layer-doped t-HfO<sub>2</sub> (P42/nmc, Sr cation fraction 6.25%, adjacent cation planes parallel to the polar phase's ac plane filled in succession, charge compensated by vacancies on 3.12% of the O sublattice) (Hf<sub>30</sub>Sr<sub>2</sub>O<sub>62</sub> supercell, zero stress) was studied in r²SCAN (remark: not checked against measurements; the tetragonal cell is distorted, and is tetragonal only on average), where its min(a<sub>pc</sub>, b<sub>pc</sub>, c<sub>pc</sub>) equals 5.112 Å, its intermediate pseudo-cubic cell parameter equals 5.128 Å and its max(a<sub>pc</sub>, b<sub>pc</sub>, c<sub>pc</sub>) equals 5.128 Å.
Within PBEsol, Ca-doped m-HfO<sub>2</sub> (P21/c), 3.12 cat% Ca, with 1.56% compensating O vacancies (in-plane lattice fixed to the polar phase's (111) plane at +1% biaxial strain, most stable orientation of this phase, one Hf<sub>31</sub>CaO<sub>63</sub> special quasirandom structure) (remark: not checked against measurements) is found to have a min(a<sub>pc</sub>, b<sub>pc</sub>, c<sub>pc</sub>) of 4.916 Å, an intermediate pseudo-cubic cell parameter of 5.077 Å and a max(a<sub>pc</sub>, b<sub>pc</sub>, c<sub>pc</sub>) of 5.286 Å.
non-polar orthorhombic (Pbcn) HfO2 with Si on 3.12% of the cation sites and uncompensated vacancies on 3.12% of the O sites (stress-free, one quasi-random Hf31SiO62 cell) was studied in r2SCAN+rVV10 (remark: not checked against measurements), where its min(a<sub>pc</sub>, b<sub>pc</sub>, c<sub>pc</sub>) equals 4.903 Å, its intermediate pseudo-cubic cell parameter equals 5.169 Å and its max(a<sub>pc</sub>, b<sub>pc</sub>, c<sub>pc</sub>) equals 5.688 Å.
Within PBEsol, t-Hf<sub>0.5</sub>Zr<sub>0.5</sub>O<sub>2</sub>:Ca (P42/nmc) with 6.25% Ca on the cation sublattice and 3.12% charge-compensating V_O on the O sublattice (in-plane lattice fixed to the polar phase's (001) plane at 0% biaxial strain, most stable orientation of this phase, one Hf<sub>15</sub>Zr<sub>15</sub>Ca<sub>2</sub>O<sub>62</sub> special quasirandom structure) (remark: not checked against measurements; the tetragonal cell is distorted, and is tetragonal only on average) is found to have a min(a<sub>pc</sub>, b<sub>pc</sub>, c<sub>pc</sub>) of 5.039 Å, an intermediate pseudo-cubic cell parameter of 5.081 Å and a max(a<sub>pc</sub>, b<sub>pc</sub>, c<sub>pc</sub>) of 5.249 Å.
Within PBEsol, Hf<sub>0.5</sub>Zr<sub>0.5</sub>O<sub>2</sub> in the antipolar Pbca structure with a cation-site Ge doping level of 3.12% (fully relaxed, single Zr<sub>16</sub>Hf<sub>15</sub>GeO<sub>64</sub> SQS) (remark: not checked against measurements) is found to have a min(a<sub>pc</sub>, b<sub>pc</sub>, c<sub>pc</sub>) of 5.002 Å, an intermediate pseudo-cubic cell parameter of 5.052 Å and a max(a<sub>pc</sub>, b<sub>pc</sub>, c<sub>pc</sub>) of 5.220 Å.
Within PBEsol, Sc-doped m-HfO<sub>2</sub> (P21/c), 12.5 cat% Sc, with 3.12% compensating O vacancies (fully relaxed, single Hf<sub>28</sub>Sc<sub>4</sub>O<sub>62</sub> SQS) (remark: not checked against measurements) is found to have a min(a<sub>pc</sub>, b<sub>pc</sub>, c<sub>pc</sub>) of 5.114 Å, an intermediate pseudo-cubic cell parameter of 5.158 Å and a max(a<sub>pc</sub>, b<sub>pc</sub>, c<sub>pc</sub>) of 5.269 Å.
Within LDA, Be-doped antipolar orthorhombic Pbca ZrO<sub>2</sub> with 9.38% Be on the cation sites and 4.69% charge-compensating O vacancies on the O sites (fully relaxed, single Zr<sub>29</sub>Be<sub>3</sub>O<sub>61</sub> SQS) (remark: not checked against measurements) is found to have a min(a<sub>pc</sub>, b<sub>pc</sub>, c<sub>pc</sub>) of 5.016 Å, an intermediate pseudo-cubic cell parameter of 5.037 Å and a max(a<sub>pc</sub>, b<sub>pc</sub>, c<sub>pc</sub>) of 5.167 Å.
In-doped m-ZrO<sub>2</sub> (P21/c), 6.25 cat% In, with 1.56% compensating O vacancies (fully relaxed, single Zr<sub>30</sub>In<sub>2</sub>O<sub>63</sub> SQS) was studied in r2SCAN+rVV10 (remark: not checked against measurements), where its min(a<sub>pc</sub>, b<sub>pc</sub>, c<sub>pc</sub>) equals 5.141 Å, its intermediate pseudo-cubic cell parameter equals 5.224 Å and its max(a<sub>pc</sub>, b<sub>pc</sub>, c<sub>pc</sub>) equals 5.306 Å.
Within LDA, yttrium- and fluorine-doped tetragonal Hf<sub>0.5</sub>Zr<sub>0.5</sub>O<sub>2</sub> (space group P42/nmc) with Y on 6.25% of the cation sites and F on 3.12% of the anion sites (fully relaxed, single Hf<sub>15</sub>Zr<sub>15</sub>Y<sub>2</sub>O<sub>62</sub>F<sub>2</sub> SQS) (remark: not checked against measurements) is found to have a min(a<sub>pc</sub>, b<sub>pc</sub>, c<sub>pc</sub>) of 5.037 Å, an intermediate pseudo-cubic cell parameter of 5.047 Å and a max(a<sub>pc</sub>, b<sub>pc</sub>, c<sub>pc</sub>) of 5.118 Å.
polar orthorhombic ZrO<sub>2</sub> (space group 29) with cation-site Ba at 3.12% and compensating O vacancies on 1.56% of the O sublattice (in-plane lattice fixed to the polar phase's (111) plane at -3% biaxial strain, most stable orientation of this phase, one Zr<sub>31</sub>BaO<sub>63</sub> special quasirandom structure) was studied in r2SCAN+rVV10 (remark: not checked against measurements), where its min(a<sub>pc</sub>, b<sub>pc</sub>, c<sub>pc</sub>) equals 5.009 Å, its intermediate pseudo-cubic cell parameter equals 5.052 Å and its max(a<sub>pc</sub>, b<sub>pc</sub>, c<sub>pc</sub>) equals 5.223 Å.
monoclinic (P21/c) HfO2 with Lu on 3.12% of the cation sites and Ta on 3.12% of the cation sites (stress-free, one quasi-random Hf30LuTaO64 cell) was studied in PBEsol (remark: not checked against measurements), where its min(a<sub>pc</sub>, b<sub>pc</sub>, c<sub>pc</sub>) equals 5.100 Å, its intermediate pseudo-cubic cell parameter equals 5.176 Å and its max(a<sub>pc</sub>, b<sub>pc</sub>, c<sub>pc</sub>) equals 5.273 Å.
Within PBEsol, t-ZrO<sub>2</sub>:Zn (P42/nmc) with 6.25% Zn on the cation sublattice and 3.12% charge-compensating V_O on the O sublattice (fully relaxed, single Zr<sub>30</sub>Zn<sub>2</sub>O<sub>62</sub> SQS) (remark: not checked against measurements) is found to have a min(a<sub>pc</sub>, b<sub>pc</sub>, c<sub>pc</sub>) of 5.070 Å, an intermediate pseudo-cubic cell parameter of 5.076 Å and a max(a<sub>pc</sub>, b<sub>pc</sub>, c<sub>pc</sub>) of 5.159 Å.
N-doped monoclinic Hf<sub>0.5</sub>Zr<sub>0.5</sub>O<sub>2</sub> (P21/c) with N on 3.12% of anion sites and charge-compensating vacancies on 1.56% of O sites (in-plane lattice fixed to the polar phase's (001) plane at 0% biaxial strain, most stable orientation of this phase, one Hf<sub>16</sub>Zr<sub>16</sub>O<sub>61</sub>N<sub>2</sub> special quasirandom structure) was studied in r²SCAN (remark: not checked against measurements), where its min(a<sub>pc</sub>, b<sub>pc</sub>, c<sub>pc</sub>) equals 5.053 Å, its intermediate pseudo-cubic cell parameter equals 5.262 Å and its max(a<sub>pc</sub>, b<sub>pc</sub>, c<sub>pc</sub>) equals 5.306 Å.
Pbca HfO<sub>2</sub> with 6.25% W on the cation sublattice and 3.12% of the cation sites left vacant for charge compensation (fully relaxed, single Hf<sub>29</sub>W<sub>2</sub>O<sub>64</sub> SQS) was studied in r2SCAN+rVV10 (remark: not checked against measurements), where its min(a<sub>pc</sub>, b<sub>pc</sub>, c<sub>pc</sub>) equals 4.974 Å, its intermediate pseudo-cubic cell parameter equals 5.038 Å and its max(a<sub>pc</sub>, b<sub>pc</sub>, c<sub>pc</sub>) equals 5.207 Å.
Within LDA, t-ZrO<sub>2</sub>:Y (P42/nmc) with 6.25% Y on the cation sublattice and 1.56% charge-compensating V_O on the O sublattice (in-plane lattice fixed to the polar phase's (111) plane at +2% biaxial strain, most stable orientation of this phase, one Zr<sub>30</sub>Y<sub>2</sub>O<sub>63</sub> special quasirandom structure) (remark: not checked against measurements) is found to have a min(a<sub>pc</sub>, b<sub>pc</sub>, c<sub>pc</sub>) of 5.080 Å, an intermediate pseudo-cubic cell parameter of 5.092 Å and a max(a<sub>pc</sub>, b<sub>pc</sub>, c<sub>pc</sub>) of 5.165 Å.
Within r²SCAN, tetragonal (P42/nmc) HfO<sub>2</sub> co-doped with Al on 6.25% and Ti on 3.12% of the cation sites, with compensating vacancies on 1.56% of the O sites (fully relaxed, single Hf<sub>29</sub>Al<sub>2</sub>TiO<sub>63</sub> SQS) (remark: not checked against measurements; the tetragonal cell is distorted, and is tetragonal only on average) is found to have a min(a<sub>pc</sub>, b<sub>pc</sub>, c<sub>pc</sub>) of 5.046 Å, an intermediate pseudo-cubic cell parameter of 5.055 Å and a max(a<sub>pc</sub>, b<sub>pc</sub>, c<sub>pc</sub>) of 5.194 Å.
Within LDA, HfO<sub>2</sub> (monoclinic, P21/c) (film constrained in plane to the (011) net of the polar phase, biaxially strained by +3%, in its own energetically favored orientation) (remark: not checked against measurements) is found to have a min(a<sub>pc</sub>, b<sub>pc</sub>, c<sub>pc</sub>) of 4.850 Å, an intermediate pseudo-cubic cell parameter of 4.990 Å and a max(a<sub>pc</sub>, b<sub>pc</sub>, c<sub>pc</sub>) of 5.338 Å.
Within LDA, Ca-doped antipolar orthorhombic Pbca HfO<sub>2</sub> with 3.12% Ca on the cation sites and 1.56% charge-compensating O vacancies on the O sites (fully relaxed, single Hf<sub>31</sub>CaO<sub>63</sub> SQS) (remark: not checked against measurements) is found to have a min(a<sub>pc</sub>, b<sub>pc</sub>, c<sub>pc</sub>) of 4.952 Å, an intermediate pseudo-cubic cell parameter of 5.022 Å and a max(a<sub>pc</sub>, b<sub>pc</sub>, c<sub>pc</sub>) of 5.182 Å.
t-ZrO<sub>2</sub>:La (P42/nmc) with 12.5% La on the cation sublattice and 3.12% charge-compensating V_O on the O sublattice (in-plane lattice fixed to the polar phase's (111) plane at 0% biaxial strain, most stable orientation of this phase, one Zr<sub>28</sub>La<sub>4</sub>O<sub>62</sub> special quasirandom structure) was studied in r²SCAN (remark: not checked against measurements; the tetragonal cell is distorted, and is tetragonal only on average), where its min(a<sub>pc</sub>, b<sub>pc</sub>, c<sub>pc</sub>) equals 5.175 Å, its intermediate pseudo-cubic cell parameter equals 5.176 Å and its max(a<sub>pc</sub>, b<sub>pc</sub>, c<sub>pc</sub>) equals 5.252 Å.
Within PBEsol, Pb-doped antipolar orthorhombic Pbca Hf<sub>0.5</sub>Zr<sub>0.5</sub>O<sub>2</sub> with 9.38% Pb on the cation sites and 4.69% charge-compensating O vacancies on the O sites (fully relaxed, single Zr<sub>15</sub>Hf<sub>14</sub>Pb<sub>3</sub>O<sub>61</sub> SQS) (remark: not checked against measurements) is found to have a min(a<sub>pc</sub>, b<sub>pc</sub>, c<sub>pc</sub>) of 4.994 Å, an intermediate pseudo-cubic cell parameter of 5.132 Å and a max(a<sub>pc</sub>, b<sub>pc</sub>, c<sub>pc</sub>) of 5.274 Å.
Y,Gd-codoped m-Hf<sub>0.5</sub>Zr<sub>0.5</sub>O<sub>2</sub> (P21/c), 3.12% Y and 3.12% Gd per cation site, compensating V_O on 1.56% of O sites (fully relaxed, single Hf<sub>15</sub>Zr<sub>15</sub>YGdO<sub>63</sub> SQS) was studied in r2SCAN+rVV10 (remark: not checked against measurements), where its min(a<sub>pc</sub>, b<sub>pc</sub>, c<sub>pc</sub>) equals 5.151 Å, its intermediate pseudo-cubic cell parameter equals 5.211 Å and its max(a<sub>pc</sub>, b<sub>pc</sub>, c<sub>pc</sub>) equals 5.311 Å.
polar orthorhombic ZrO<sub>2</sub> (space group 29) with cation-site Sc at 6.25% and compensating O vacancies on 1.56% of the O sublattice (in-plane lattice fixed to the polar phase's (001) plane at -2% biaxial strain, most stable orientation of this phase, one Zr<sub>30</sub>Sc<sub>2</sub>O<sub>63</sub> special quasirandom structure) was studied in PBEsol (remark: not checked against measurements), where its min(a<sub>pc</sub>, b<sub>pc</sub>, c<sub>pc</sub>) equals 4.949 Å, its intermediate pseudo-cubic cell parameter equals 5.141 Å and its max(a<sub>pc</sub>, b<sub>pc</sub>, c<sub>pc</sub>) equals 5.270 Å.
t-ZrO<sub>2</sub>:Zn (P42/nmc) with 3.12% Zn on the cation sublattice and 1.56% charge-compensating V_O on the O sublattice (in-plane lattice fixed to the polar phase's (001) plane at 0% biaxial strain, most stable orientation of this phase, one Zr<sub>31</sub>ZnO<sub>63</sub> special quasirandom structure) was studied in LDA (remark: not checked against measurements), where its min(a<sub>pc</sub>, b<sub>pc</sub>, c<sub>pc</sub>) equals 5.014 Å, its intermediate pseudo-cubic cell parameter equals 5.023 Å and its max(a<sub>pc</sub>, b<sub>pc</sub>, c<sub>pc</sub>) equals 5.206 Å.
Be-doped m-ZrO<sub>2</sub> (P21/c), 3.12 cat% Be, with 1.56% compensating O vacancies (in-plane lattice fixed to the polar phase's (001) plane at +2% biaxial strain, most stable orientation of this phase, one Zr<sub>31</sub>BeO<sub>63</sub> special quasirandom structure) was studied in r²SCAN (remark: not checked against measurements), where its min(a<sub>pc</sub>, b<sub>pc</sub>, c<sub>pc</sub>) equals 5.144 Å, its intermediate pseudo-cubic cell parameter equals 5.191 Å and its max(a<sub>pc</sub>, b<sub>pc</sub>, c<sub>pc</sub>) equals 5.391 Å.